r²SCAN+rVV10 predicts that an antiparallel bilayer of HfS2 on H-MoTe2 midway between AbA BaC and AbA CbA stacking (bottom-up stacking notation, uppercase anions, strained into a commensurate 1×1 cell) (remark: not checked against measurements; rough, as the gap is nearly or fully closed) has a total energy referenced to the AbA BaC-stacked structure of 9.66 meV per unit cell, a vertical separation between the closest atomic planes of neighboring layers of 3.416 Å and a potential step (top vacuum minus bottom vacuum) of -139.0 mV.